Fm-3m RbBr(100) on R-3c IrF3(10-11)
functional: r2SCAN+rVV10 with HSE06 band edges
band offset VBM(RbBr) − VBM(IrF3): -1.98 eV
band offset CBM(RbBr) − CBM(IrF3): 0.145 eV

rhombohedral Al2O3(0001) deposited on Y2SiO5(11-1)
functional: r2SCAN+rVV10
ideal work of separation (W_sep): 2.00 J m⁻²
d_min (film–substrate): 1.73 Å
interface dipole Δ: 0.273 eV

RuP2(101) deposited on CdSnAs2(100)
functional: r2SCAN+rVV10
ideal work of separation (W_sep): 1.59 J m⁻²
d_min (film–substrate): 2.28 Å
interface dipole Δ: 0.260 eV

Pnma SnSe(100) on R-3c Al2O3(0001)
functional: r2SCAN+rVV10 with HSE06 band edges
band offset VBM(SnSe) − VBM(Al2O3): 3.56 eV
band offset CBM(SnSe) − CBM(Al2O3): -3.65 eV

monolayer MoTe2 stacked on monolayer MoSe2
functional: r2SCAN+rVV10 with HSE06 band edges
band offset CBM(MoTe2) − CBM(MoSe2): 0.0453 eV

Pt3Tl/a-HfO2 stack
functional: r²SCAN
remark: a learned potential made the glass
vacuum work function of the separated metal slab: 4.46 eV
unrelaxed work of separation: 0.704 J m⁻²

R-3c GaF3(10-14) on Pnma P2O5(100)
functional: r2SCAN+rVV10 with HSE06 band edges
band offset VBM(GaF3) − VBM(P2O5): -1.39 eV
band offset CBM(GaF3) − CBM(P2O5): -1.24 eV

Fm-3m MgO(100) on P63/mmc SrIn2P2(0001)
functional: r2SCAN+rVV10
ideal work of separation (W_sep): 0.566 J m⁻²
d_min (film–substrate): 2.26 Å
interface dipole Δ: -1.51 eV

GaP(110) with a TiN(100) overlayer
functional: r2SCAN+rVV10 with HSE06 band edges
remark: this method failed a lab check: a barrier's change between two metals on one substrate
electron Schottky barrier: 1.04 eV
hole Schottky barrier: 1.17 eV

Ni(111)/bixbyite-type In2O3(110) interface
functional: r2SCAN+rVV10
remark: this method failed a lab check: a work of adhesion's change between two substrates
separation work: 1.99 J m⁻²
metal–substrate work of adhesion Wa (not exceeding 2σ_metal): 1.99 J m⁻²
Young–Dupré contact angle: 101 deg

Cd3InNS3 (Pmn21)
functional: r2SCAN+rVV10
E_f: -0.53 eV/atom

MoSi2 on InAs(001)
functional: r²SCAN
interfacial energy σ: 1.99 J m⁻²

Fe/a-HfO2 stack
functional: r²SCAN
remark: a learned potential made the glass
vacuum work function of the separated metal slab: 4.03 eV
unrelaxed work of separation: 2.40 J m⁻²

Na3CuTa4O12 (R3)
functional: r²SCAN
density: 7.53 g cm⁻³
ΔE vs. competing phases: 45 meV per atom
E_coh: 6.37 eV/atom

CaF2(111) deposited on ScPO4(100)
functional: r2SCAN+rVV10
ideal work of separation (W_sep): 0.954 J m⁻²
d_min (film–substrate): 1.97 Å
interface dipole Δ: -0.698 eV

CdIn2GeN4 (Pmn2_1)
functional: r²SCAN
density: 6.81 g cm⁻³
ΔE vs. competing phases: -3 meV per atom
E_coh: 3.72 eV/atom